Calculated properties

Q: What does LAK on r²SCAN geometries give for an O atom (bonded to 2 In and 2 Zn; 2.75 Å from the defect) at an O vacancy holding two H (charge +2; as one H on metal and a hydroxyl; the missing O was bonded to 3 In and 1 Zn; nearest metals In at 2.1 Å, In at 2.1 Å, In at 2.6 Å, Zn at 2.9 Å and In at 3.2 Å) in a-InZnO (In:Zn = 2:1) (remark: such values missed their lab check; a learned potential made the glass)?
A: The electric quadrupole coupling constant C_Q of the O-17 nucleus is -1.97 MHz.